Simulation summary

monoclinic HfO2 in P21/c, vacancy of Hf next to interstitial Li
functional: HSE06
remark: the host may rearrange around v_Hf–Li_i(0)
metastable acceptor ionization energy (0/-): 1.47 eV
metastable E_CBM - E(0/-): 4.22 eV